{"formula": "orthorhombic HfGeAs2", "sg": "#36", "xc": "r2SCAN+rVV10", "density [g/cm^3]": 7.94, "energy above the convex hull of competing phases [meV atom⁻¹]": 300, "energy of cohesion [eV per atom]": 4.58, "Fermi-level density of states [per eV per atom]": 0.18}